Task: estimate the optB88-vdW result for Cu4Au3 (Fmmm).
Answer: electronic density of states near the Fermi level (within about 0.4 eV) 0.274 states/eV per atom

Q: What does HISS give for ZrTi2VSi8 (Amm2)?
A: The electronic density of states near the Fermi level (within about 0.4 eV) is 0.259 states/eV per atom.

Task: estimate the r2SCAN result for neutral Zr on the Ti site in PdTi2ZrO (I4/mcm) (30-atom cell, chemical potentials of the pure elements).
Answer: formation energy E_f 0.40 eV

Q: What does SevenNet-0 (machine-learned potential) give for Zr2Hf2Y3LaO14 (C2/m)?
A: The formation enthalpy is -3.53 eV per atom.